Simulation summary

RPBE ΔSCF on r²SCAN+rVV10 geometries run on clean Ir(111) surface, surface Ir atom (bonded to 9 Ir, and to 2 C of the adsorbate; 0.1 Å above the adsorbate-free surface's top heavy atom) beside intact adsorbed RuCp2, adsorbed at a surface density of 0.98 × 10¹⁴ per cm² (remark: its lab check passed, but had no case like this; partly dissociated, with a bond stretched by over 18%; at best metastable, as a reacted form is lower) finished: Ir 4f7/2 binding energy (referenced to the Fermi level, calibrated to one measured line) = 60.66 eV, Ir 4f7/2 relative binding energy (substrate line set to zero) = -0.15 eV
LDA run on layered hexagonal GaN doped with 16.7 cat% In, held flat, ε_xx = ε_yy = +2% referred to the wurtzite phase's (0001) plane, one SQS realization, Ga40In8N48 (remark: not checked against measurements) finished: unit-cell dimension a = 3.275 angstrom, cell length c = 4.922 angstrom
RPBE run on individual Bi atom on the (0001) surface of Hf (remark: the same calculation in r2SCAN+rVV10 missed its lab check on metal adatoms; the slab's magnetism may be an artefact) finished: E_ad, free-atom reference (negative for exothermic adsorption) = -3.519 eV
HSE run on β-gallium oxide (#12), Zn_{Ga}-Cl_{O}, charge +1, spin 1/2, on the Ga site with 4 O at a mean 1.84 Å and the O site with 3 Ga at a mean 1.91 Å, about C1 symmetry, nucleus: Ga with 4 O at 1.81 to 1.89 Å, 3.26 Å from the atom with the most spin (remark: the isotropic part lacks core polarization) finished: gallium-69 contact hyperfine constant = -35.0 MHz, ⁶⁹Ga anisotropic hyperfine parameter b (A∥ = a + 2b) = -0.55 MHz
r²SCAN on HSE06 geometries run on monoclinic hafnium oxide, Li_{i}-Mg_{Hf}, charge 0, spin 1/2, about C1 symmetry, nucleus: O with 1 Li at 2.01 Å, 2 Hf at 2.03 to 2.13 Å and 1 Mg at 2.07 Å, 2.68 Å from the atom with the most spin (remark: this charge is never the stable one) finished: spin density integrated over the atom's Voronoi cell = 0.058 electrons
r²SCAN run on ditantalum nitride (#164), substrate-free layer, 1.47 nm thick, parallel to the (0001) plane, atomic layers: 9, termination: Ta on N (both faces), unrelaxed first interlayer spacing: 1.26 Å, temperature: 300 K, current direction: [11-20] (remark: not checked against measurements) finished: width-normalized ballistic conductance at ΔE_F = -0.2 eV = 8.50 G₀/nm, width-normalized ballistic conductance at ΔE_F = -0.1 eV = 8.22 G₀/nm, width-normalized ballistic conductance at ΔE_F = +0.1 eV = 9.58 G₀/nm, width-normalized ballistic conductance at ΔE_F = +0.2 eV = 11.8 G₀/nm
r²SCAN run on fcc Cu Σ5 (210)[001] symmetric tilt GB with C on an interstitial site, areal density of 1 C per 0.14 nm² of interface, extension normal to the interface at 0 K, in-plane cell vectors frozen, 30-site bicrystal, minimum width 3.6 Å, interfaces 12 Å apart, strain relative to the C-free bicrystal length, tensile stress positive finished: normal stress under 18% tensile strain = 20.1 GPa, normal stress under 19.5% tensile strain = 20.7 GPa, normal stress under 20.25% tensile strain = 16.2 GPa, normal stress under 21% tensile strain = 15.3 GPa
r²SCAN run on a-Ga-Zn-O (cation ratio Ga:Zn = 5:1), O atom (bonded to 3 Ga at 1.86 to 1.91 Å), defect-free, melt-quenched sample 4 (remark: such values missed their lab check; a learned potential made the glass) finished: electric quadrupole coupling constant C_Q of the O-17 nucleus = 5.43 MHz, asymmetry parameter η of the electric field gradient tensor = 0.30
HSE06 on r²SCAN+rVV10 geometries run on zinc blende ZnO with Li on 4.17% of the cation sites and Y on 4.17% of the cation sites, stress-free, one quasi-random Zn44Li2Y2O48 cell (remark: not checked against measurements) finished: valence band offset relative to the wurtzite phase (anion-aligned) = 0.12 eV, E_CBM − E_CBM(wurtzite), aligned at the anions = -0.15 eV
harmonic transition-state theory on optB88-vdW//rev-vdW-DF2 run on CH3OH* dissociation into CH3* and OH* on F-precovered Rh(111) (11.9 F/nm²), slab area 1.01 × 10⁻¹⁴ cm² per cell (remark: the same calculation in rev-vdW-DF2 missed its lab check on clean surfaces' barriers) finished: log10(k_f/s⁻¹) at 200 °C = -16.8, log10(k_f/s⁻¹) at 300 °C = -11.5, log10(k_f/s⁻¹) at 400 °C = -7.8, log10 of the reverse rate constant in s⁻¹ at 300 °C, per site at unit coverages = -1.5, base-10 logarithm of the reaction probability per incident gas molecule at 300 °C, if not blocked by the layer = -16.1
HISS run on wurtzite GaN (P63mc), interstitial Ta, net spin 0 μB at charge +5 and 1 μB at charge +4 (remark: the same atoms are lower as another defect; an unsure charge correction; such barriers missed their lab check, and real ones can be far lower) finished: Marcus barrier for electron capture in charge state +5 = 1.63 eV, ΔE_b for hole capture, q = +4 (classical, from potential energy curves along the configuration coordinate) = 0.02 eV, E_b (Marcus), hole capture, q = +4 = 0.01 eV
r²SCAN+rVV10 run on bare (111) facet of CuO, reaction CuCl2(NH3)* + NH3(g) → CuCl2(NH3)2* at a top Cu atom (originally bonded to 3 O), periodic surface cell, 1.39 nm² in area (remark: not checked against measurements; a state may be metastable; an electron also moves, which the equation doesn't show; another spin state is close in energy; r2SCAN+rVV10 distorts this crystal's cell) finished: ligand-uptake reaction energy = -0.71 eV
TASK run on S on Si's site near the interface of pseudomorphic Si0.75Ge0.25 on Si(001), distance from interface 1 into the Si0.75Ge0.25: 3.3 Å (remark: one site in one model; the same calculation in HSE06 missed its lab check) finished: (+2/+1) charge transition level above the VBM of Si0.75Ge0.25 = 0.03 eV, (+1/0) charge transition level above the VBM of Si0.75Ge0.25 = 0.62 eV
HSE06 (relaxed in HSE06) run on V_O in amorphous In-Sn-O (In:Sn = 9:1 at. ratio), mean of the values at the individual sites (remark: a learned potential made the glass; not checked against measurements; the RPA puts such levels lower in energy; some of its traps are shallow in r2SCAN, and may ionise in a larger cell; leaves out sites that trap nothing; at some sites another trap is over 1 eV lower) finished: (2+/0) thermodynamic transition level below the conduction band edge = -0.93 eV, CTL (+2/0) depth from the CBM, including any downhill hop at each charge = -1.07 eV
GGA-PBEsol run on CoSi2 (Fm-3m), randomly placed interstitial C atoms, 12.1 per 100 lattice sites, begun on the site that a DFT search chose, begun with parallel moments (remark: the interstitials may not be on their most stable site; many defects may have changed form on relaxing; some light atoms bonded to each other; not fully relaxed) finished: change in energy per interstitial if begun instead on the site that a learned potential chose = 0.20 eV, energy difference per interstitial atom for the alternative start near sites of Co, those atoms displaced between the sites = 0.28 eV
r²SCAN run on a-In-Zn-O (cation ratio In:Zn = 5:1), In atom (bonded to 6 O at 2.04 to 2.49 Å), defect-free, melt-quenched sample 7 (remark: such values missed their lab check, which had only other elements; a learned potential made the glass) finished: indium-115 quadrupolar coupling C_Q = -292 MHz, asymmetry parameter η of the electric field gradient tensor = 0.83
transition-state theory on r²SCAN+rVV10 run on individual Mn atom on the (100) surface of Nb (remark: this method missed its lab check on barriers; functionals disagree on its spin) finished: surface-diffusion hop rate per path, lowest-barrier direction, 25 °C = 0.010 s⁻¹, surface-diffusion hop rate per path, lowest-barrier direction, 100 °C = 8.5 s⁻¹, surface-diffusion hop rate per path, lowest-barrier direction, 250 °C = 18000 s⁻¹, surface-diffusion hop rate per path, lowest-barrier direction, 400 °C = 1.3e+06 s⁻¹
PBEsol on r²SCAN geometries run on molybdenum phosphide (#187), Zn dissolved, element-rich limits at μ_i = μ_i(pure element) or where a vacancy formation energy reaches zero, other compounds neglected (remark: the same calculation in r2SCAN missed its lab check) finished: Q (V_P mechanism, equilibrium, Mo-rich, from the most stable site) = 3.63 eV, activation energy for P-vacancy-mediated diffusion at equilibrium under P-rich conditions, referenced to the most stable site = 5.99 eV
G0W0@ωB97X-D3(BJ)//ωB97X-D3(BJ) run on gaseous WO(NH2), name: amidooxotungsten (remark: not checked against measurements) finished: vertical ionization energy from occupied level 13 (counted from the HOMO, degenerate levels as one) = 27.7 eV
r²SCAN run on corundum (alumina), Y_{Al}-C_{O}, most favourable atomic arrangement for each defect charge (remark: the supercell may bias an open shell's anisotropy; not checked against measurements) finished: algebraically smallest eigenvalue of P_ij, the elastic dipole tensor, in the 0 charge state (positive if the crystal expands) = 21.5 eV, median of the three elastic dipole tensor eigenvalues for the defect with charge 0 (positive when the crystal tends to expand) = 28.5 eV, maximum eigenvalue of the elastic dipole tensor P_ij for q = 0 (positive = expansive) = 37.7 eV
RPBE//rev-vdW-DF2 run on scission of Zr(C2H5)F3* into ZrF3* and C2H5* on Al-terminated ZrAl3 (110) in the D0₂₃ (ZrAl3-type) structure (remark: this method puts whole depositions too far uphill) finished: reaction energy at infinite separation of the adsorbed species = 0.19 eV
r²SCAN+rVV10 run on carbon-doped oxide (SiCOH) with one CH3 for every three Si (amorphous Si30C10O55H30 model), reaction Si-CH3 + H2S → Si-SH + CH4 of one molecule with one Si-CH3 bond, transition state of attack on Si (linked to 3 O, 1 C) with C leaving (linked to 3 H, 1 Si, at 107°/113°/114° to the bond), for one representative linkage of 1.84 Å (remark: the glass is a bond-switching model) finished: imaginary vibrational frequency with the remaining glass atoms frozen = 517 cm-1, separation between the Si under attack and the departing C = 2.10 angstrom, distance from the molecule-derived S to the attacked Si site = 2.48 angstrom, separation between the incoming molecule's S and the transferred H = 1.84 angstrom, C(leaving)–H(transferred) distance = 1.24 angstrom
HSE run on Ga dangling bond (backed by three N) after H addition, near the interface of Si3N4 on the polar faces of GaN, 0.6 Å deep in GaN, interface 1, Ga-face (0001) GaN/Si3N4 (remark: one site in one model; shallow levels aren't counted; a lower structure may be missing; a form with H as a separate proton is probably lower) finished: equilibrium defect charge state across the full band gap of GaN = 0.00 e
rev-vdW-DF2 run on HCOOH adsorbed on Mo(321) precovered with 3.0 (CH3)3CN per nm², 1.67 nm² cell (remark: this method missed its lab check on clean surfaces; the layer rearranges into a lower form than its reference; the search may have missed a lower arrangement of the layer) finished: E_ads (negative if bound) = -1.41 eV